1. amorphous InGaZnO4 of low density (5.53 g/cm³), O atom (bonded to 2 Ga and 1 Zn; 3.20 Å from the defect) at an O vacancy with one H 2.5 Å away (charge -1; as H on metal; the missing O was bonded to 4 In; the metals nearest to the vacant site are In at 1.9 Å, In at 2.0 Å, In at 2.5 Å, In at 2.7 Å and Ga at 3.6 Å): r2SCAN (remark: not checked against measurements; a learned potential made the glass; metals trap two of the electrons, and in HSE06 such forms are almost never as stable as charge +1; includes a lasting rearrangement of the glass; without the cell's charged background, about 0.2 eV higher per unit of positive charge; with the core hole its sign may differ) initial-state chemical shift of the O 1s binding energy from its mean in the defect-free film 0.30 eV, initial-state chemical shift of the O 1s XPS binding energy from the same atom's defect-free value -0.11 eV
2. amorphous In-Ga oxide (In:Ga = 1:2), Ga atom (bonded to 4 O; to 5 O without the defect; 2.82 Å from the defect) at interstitial H (charge -1; as H on metal; nearest metals Ga at 1.6 Å, In at 2.1 Å, Ga at 2.8 Å, Ga at 2.8 Å and Ga at 2.8 Å): r2SCAN (remark: such values missed their lab check; a learned potential made the glass; usually not the lowest form at this charge) ⁷¹Ga QCC (C_Q) 19.4 MHz, asymmetry ηQ of the quadrupole coupling tensor 0.57
3. rutile TiO2 with 4 interstitial H and 1 Ti vacancy in 16 formula units, space group P1, lowest-energy configuration sampled, fully relaxed at zero pressure, a ≤ b in the parent rutile frame: r2SCAN+rVV10 (remark: not checked against measurements; the rutile cell can't hold a distortion that may lower it; undoped rutile TiO2 comes out much too soft; includes local shifts around the defects) mean polar displacement Δ_Ti along a 0.034 Å, average polar shift of Ti in the b direction 0.015 Å, average polar displacement of Ti along c 0.024 Å
4. hydroxylated α-cristobalite SiO₂(101) (single silanols, 4.9 OH/nm²), C atom (in C5H14OSbSiTe; bonded to 3 H and C) of the adsorbed product of the step O-Sb(OEt)2* + Te(SiMe3)2 → O-Sb(OEt)(Te(SiMe3))* + SiMe3(OEt) (earlier: Sb(OEt)3 binds at O-H and loses OEt as EtOH), adsorbed at an areal density of 0.61/nm²: r2SCAN ΔSCF on r2SCAN+rVV10 geometries (remark: not checked against measurements; the product may have lower forms) initial-state part of the C 1s shift (relative to C bonded to 3 H and C in gaseous Sb(OEt)3) 0.54 eV
5. H adatom on (CH₃)₃CN-precovered (2.4 per nm²), Si-terminated tetragonal MoSi₂(112), surface cell area 1.65 nm²: optB88-vdW//rev-vdW-DF2 (remark: the same calculation in rev-vdW-DF2 missed its lab check on clean surfaces; the clean surface's cell may differ in width) change in adsorption energy relative to the clean surface (positive = weaker binding) -0.09 eV
6. α-Al2O3 [R-3c], Ir on Al's site, charge +3, spin 3/2, about C3 symmetry, nucleus: O with 4 Al at 1.84 to 2.03 Å, 3.49 Å from the atom with the most spin, mean of 3 alike: HSE06 smallest-magnitude principal value of the ¹⁷O hyperfine tensor 0.01 MHz, ¹⁷O principal hyperfine coupling constant (middle by magnitude) 0.07 MHz, largest-magnitude principal value of the ¹⁷O hyperfine tensor -4.26 MHz, core contribution to the ¹⁷O Fermi contact term 1.02 MHz
7. m-zirconium dioxide, Mg dopant on a Zr site next to a Cl dopant on an O site, charge 0, spin 1/2, on the O site with 3 Zr at a mean 2.09 Å, about C1 symmetry, nucleus: Zr with 6 O at 2.05 to 2.25 Å and 1 Cl at 2.67 Å, 5.1 Å from the atom with the most spin: DD-PBE0 on HSE06 geometries (remark: this charge is never the stable one; the isotropic part is numerically unsure by about 3 MHz; the isotropic part lacks core polarization) isotropic component of the ⁹¹Zr hyperfine tensor -2.55 MHz
8. a shorted capacitor of polar (Pca21) Hf0.5Zr0.5O2 (001) between Si-ended CoSi2(001) electrodes, 8 cation planes thick, ordered alloy, fluorite-type CoSi2 strained to fit the film, abrupt single-domain model, polarization counted from cubic fluorite, with 1/2 O removed for each outermost cation at its top interface, polarized away from the top interface: LDA on r2SCAN+rVV10 geometries (remark: not checked against measurements; the electrode is strained by up to 5.1%; includes any change in the interface's reconstruction) reduction energy of the stoichiometric interface (relative to O₂ at 0 K, uncorrected) 4.68 eV per O removed